Calculated properties

nitrogen substituting for oxygen near the interface of amorphous SiO2 on amorphous InGaZnO4, interface 1, depth 3.0 Å into a-InGaZnO4, CN(Ga) = 1, CN(In) = 1, CN(Zn) = 2 / r2SCAN (remark: one site in one model; includes a wider rearrangement of the stack; not converged with the cell's size; an unsure charge correction; its depth differs with its charge; the same calculation in HSE06 missed its lab check) / spacing of the (q/q−1) and (q+1/q) charge transition levels, U_eff = ε(q/q−1) − ε(q+1/q), at q = +4: -0.68 eV / spacing of the (q/q−1) and (q+1/q) charge transition levels, U_eff = ε(q/q−1) − ε(q+1/q), at q = +3: -0.07 eV / spacing of the (q/q−1) and (q+1/q) charge transition levels, U_eff = ε(q/q−1) − ε(q+1/q), at q = +2: -1.23 eV
amorphous In-Ga-Zn-O (In:Ga:Zn = 2:1:1), In atom (bonded to 5 O at 2.00 to 2.36 Å), undefected host, quenched structure no. 8 / r2SCAN (remark: such values missed their lab check, which had only other elements; a learned potential made the glass) / QCC C_Q for In-115: -221 MHz / EFG asymmetry parameter η: 0.58
bare β-Ga2O3(010), etch step HCl(g) → Cl (on 2 Ga) + H (on 1 O) (HCl splitting its H-Cl bond, starting over Ga and O), 1.37 nm² cell / HSE06-D3(BJ)//r2SCAN+rVV10 (remark: the surface is metastable, as it has a lower form) / calculated HOMO–LUMO gap of the thin slab before the step, including surface states: 3.06 eV / slab HOMO energy vs. vacuum before the reaction step: -7.21 eV / energy of the lowest unoccupied state of the initial slab, referenced to vacuum: -4.16 eV / calculated E_g of the thin slab with adsorbed products, surface states included: 3.09 eV
indium gallium oxide (amorphous, 1 In per 2 Ga), In atom (bonded to 6 O at 2.10 to 2.47 Å), undefected host, quenched structure no. 5 / HSE06 on r2SCAN geometries (remark: such values missed their lab check, which had only other elements; a learned potential made the glass) / QCC C_Q for In-115: -241 MHz
gallium zinc oxide (amorphous, 2 Ga per 1 Zn), H atom (neighbours Ga at 1.66 Å (which has 3 O), Ga at 1.79 Å (3 O); nearest O at 2.52 and 2.67 Å) at an O vacancy holding one H (charge 0; as H on metal; the missing O was bonded to 3 Ga; nearest metals Ga at 1.7 Å, Ga at 2.0 Å, Ga at 2.0 Å, Zn at 3.5 Å and Ga at 3.5 Å) / LAK on r2SCAN geometries (remark: not checked against measurements; a learned potential made the glass; this form is never the stable one in HSE06) / isotropic ¹H HFCC: 124 MHz / principal hyperfine parameter A_ii of ¹H (smallest in magnitude): 112 MHz / principal ¹H hyperfine coupling constant of intermediate magnitude: 113 MHz / A_max(¹H) (hyperfine principal value of largest magnitude): 146 MHz
first TS in the Si-O bond-breaking reaction of H2F3⁻(aq) with the SiO2 model cluster Si(OSiH3)3-OSiH3, 3 further explicit waters, etchant at 1 mol/L, associative path; at this point: Si-F forms / ωB97M-V/SMD//B3LYP-D4 / Wiberg bond index of the Si–O bond to the leaving group: 0.70 / charge of the central Si in Knizia's intrinsic atomic orbital scheme: 1.90 e / intrinsic atomic orbital (IAO) charge of the departing oxygen: -1.01 e / forming-bond Si–F Wiberg index: 0.22
HfSSe(Se-Hf-S)/HfS2 on sliding AbC AcB → AbC BaC, HfSSe on top and its atoms listed from the bottom, stacking written from the bottom layer up, anion sites capitalized, lattice mismatch fully accommodated by strain / r2SCAN+rVV10 (remark: not checked against measurements) / interlayer binding energy in AbC AcB stacking: 16.49 meV Å⁻² / energy barrier to interlayer sliding away from AbC AcB stacking: 13.28 meV per unit cell / ΔE_b/A for sliding out of AbC AcB stacking: 1.147 meV Å⁻² / energy barrier to interlayer sliding away from AbC BaC stacking: 11.00 meV per unit cell / theoretical interlayer shear strength, sliding out of AbC AcB stacking: 264 MPa
indium in place of an ruthenium atom in amorphous Ru50Zr50, mean of the per-site values / RPBE on r2SCAN geometries (remark: not checked against measurements; a learned potential made the glass; some hops differ from the host atom's; sites were chosen for an easy hop of the host's atom) / dopant–vacancy pair binding energy, adjacent Ru vacancy, positive if attractive: 0.03 eV
trimethylsilylated α-cristobalite SiO2(101) (2.4 OSiMe3/nm², 2.4 OH/nm²), surface C atom (bonded to 3 H, and to C of the adsorbate; 1.0 Å below the adsorbate-free surface's top heavy atom) beside reacted CH2 (turned into C2H5 (with CH3 from the slab, on Si)), coverage = 0.61/nm2 / r2SCAN ΔSCF on r2SCAN+rVV10 geometries (remark: its lab check passed, but had no case like this; one of several forms of this termination; other products may be lower) / BE(C 1s) relative to E_vac of the surface prior to adsorption (single-line experimental calibration): 289.41 eV
zinc-blende SiGe (F-43m), Sb on Si's site next to interstitial F, an ordered alloy, charge 0, Cs symmetry, further mode above the host's phonon bands: the only one calculated, largest on a Si with 4 Ge as neighbours / r2SCAN (remark: the defect has a further local mode, which wasn't calculated) / wave number within the harmonic approximation: 684 cm⁻¹
solid Zn2(C9H20N3)2(hmds)2 (C9H20N3 has SMILES CCN(CC)C(=[N-])N(CC)CC), molecular crystal in the P-1 structure, primitive cell of 2 formula units / rev-vdW-DF2 / density: 1.195 g/cm^3
amorphous In-Ga-Zn-O (In:Ga:Zn = 2:1:3), Zn atom (neighbours O at 1.98, 2.02, 2.05 and 2.36 Å; H at 1.72 Å; nearest metal Zn at 2.93 Å; 1.72 Å from the defect) at two interstitial H from a split H2 (charge 0; as one H on metal and a hydroxyl; the metals nearest to either H are Zn at 1.7 Å, Zn at 1.8 Å, Zn at 2.2 Å, In at 2.6 Å and In at 2.8 Å) / LAK on r2SCAN geometries (remark: such values missed their lab check; a learned potential made the glass) / C_Q (e²qQ/h) of ⁶⁷Zn: -7.4 MHz / EFG asymmetry parameter η: 0.45
the reaction Ir(cod)* → Ir(cyclo[CH2CH2CHCHCH2CHCHCH])* + H* on Ir(100), cod: 1,5-cyclooctadiene / rev-vdW-DF2 / length of the breaking C-H bond in the transition state: 1.54 Å / magnitude of the TS imaginary frequency with the slab atoms held fixed: 988 cm⁻¹ / net charge on the adsorbate at the saddle point (Bader partitioning): 0.33 e / ZPE(TS) − ZPE(reactant state): -0.20 eV
monoclinic HfO2 (P21/c), Ti on Hf's site next to Zr on Hf's site, charge -1, spin 1/2, about C1 symmetry, nucleus: Zr with 7 O at 2.03 to 2.29 Å, part of the defect, 3.85 Å from the atom with the most spin / r2SCAN on HSE06 geometries / N↑ − N↓ in the atom's Voronoi cell: 0.008 electrons
one V atom on a free-standing octahedral (1T) TiS2 monolayer missing one S atom from the upper face and a nearest S atom from the lower face / RPBE on r2SCAN+rVV10 geometries (remark: not checked against measurements; the empty opening is metastable; assumes that the spin changes freely; a lower state that displaces an atom of the sheet isn't counted) / energy barrier for passing through the monolayer from its lowest-energy site: 1.31 eV
Ru(0001), with a quarter layer of O in hcp hollows (2×2), C atom (bonded to 3 H and C) of intact adsorbed Si(nPr)(OMe)3, coverage 0.57 per nm² / PBEsol ΔSCF on r2SCAN+rVV10 geometries (remark: not checked against measurements) / core-level C 1s binding-energy shift (relative to C bonded to 3 H and C in gaseous Si(nPr)(OMe)3, after adding the adsorbate-free surface's work function): -0.72 eV